Computed values

We ran r2SCAN on Gd2V2O7 [Fd-3m, cubic] and found that its calculated band gap E_g of the nonmetallic spin channel is 2.68 eV.
When BiNiTeO6 [P-31c, trigonal] is calculated with r²SCAN+U, the calculated band gap E_g of the nonmetallic spin channel is 2.80 eV.
When Sr6FeIr2O12 [C2/m, monoclinic] is calculated with r2SCAN, the calculated band gap E_g of the nonmetallic spin channel is 2.60 eV.
We ran r2SCAN on YMn7O12 [Im-3, cubic] and found that its calculated band gap E_g of the nonmetallic spin channel is 3.45 eV.